Crystal; System; Functional; Remark; Result
pristine iridium (111) substrate; Br atom (bonded to Ti) of intact adsorbed TiBr4, coverage 0.98 × 10¹⁴ cm⁻²; PBEsol ΔSCF on r²SCAN+rVV10 geometries; its lab check passed, but had no case like this; core-level Br 3d5/2 binding energy (from the Fermi level, calibrated to one measured line) 68.16 eV
bare wurtzite ZnO(10-10); Br atom (bonded to 2 Zn of the surface) of reacted HBr (split into Br (on Zn) and H (on O)), coverage 0.75 per nm²; r²SCAN ΔSCF on r²SCAN+rVV10 geometries; "its lab check passed, but had no case like this; other products may be lower"; core-level Br 3d5/2 binding energy (from the vacuum level of the adsorbate-free surface, calibrated to one measured line) 74.15 eV
bare GaN(10-10); Br atom (bonded to H, and to Ga of the surface) of intact adsorbed HBr, coverage 1.01 per nm²; HSE06 ΔSCF on r²SCAN+rVV10 geometries; "its lab check passed, but had no case like this; at best metastable, as a reacted form is lower"; core-level Br 3d5/2 binding energy (from the vacuum level of the adsorbate-free surface, calibrated to one measured line) 76.65 eV